Sr2PtH4 (I4/mmm), +1% biaxial strain in the (001) plane by r²SCAN+D3(BJ) -> computed smallest direct gap 1.580 eV
LaCl$_{2}$Br (R-3m) by HSE06+D3 -> computed smallest direct gap 4.617 eV
Cu2ZnCl4 (P-42m) by DD-RSH-CAM -> computed smallest direct gap 5.370 eV
half-Heusler HfPtGe, +2.4% biaxial strain in the (111) plane by B3PW91 -> computed smallest direct gap 1.810 eV
ordered Cd$_{0.75}$Hg$_{0.25}$S (Amm2) by HSE -> computed smallest direct gap 1.615 eV
SnGe3O4 (Pm) by rVV10 -> computed smallest direct gap 1.655 eV
PbF2 (P42/mnm) by RS-DDH -> computed smallest direct gap 6.331 eV; vs experiment: PbF2 (CaF2 type, Fm-3m): band gap 5.0 eV (approximate)
ScIn2N3 (P3m1), +2% biaxial strain in the (0001) plane by GGA-PBEsol -> computed smallest direct gap 0.688 eV
ZnSc$_{2}$SnN$_{4}$ (I-4), on the lattice of ZnAl2SnN4 by HISS -> computed smallest direct gap 4.910 eV
Si$_{3}$Ge$_{2}$Sn (I-4m2) by DFT-LDA (remark: doubtful: the gap is so narrow that the bands may be crossed or inverted) -> computed smallest direct gap 0.128 eV
Ti$_{2}$SiGeO$_{8}$ (I-4m2), on the lattice of Hf2SiGeO8 by GGA-PBEsol -> computed smallest direct gap 2.330 eV
In$_{2}$Ga$_{3}$AlAs$_{6}$ (P-4m2) by DFT-LDA (remark: doubtful: the gap is so narrow that the bands may be crossed or inverted) -> computed smallest direct gap 0.045 eV